Formula & Case & Theory & Remark & ²⁷Al Fermi contact coupling A$_{iso}$ [MHz] & ²⁷Al dipolar hyperfine coupling b (A$_{∥}$ = a$_{iso}$ + 2b) [MHz] \\
\hline
sapphire (Al$_{2}$O$_{3}$) & H$_{i}$–N$_{O}$ complex, charge -1, spin 1/2, about C1 symmetry, nucleus: Al with 6 O at 1.88 to 1.97 Å and 1 H at 1.93 Å, 1.93 Å from the atom with the most spin & DD-PBE0 on HSE06 geometries & this charge is never the stable one; the isotropic part lacks core polarization & -27.3 & 3.34 \\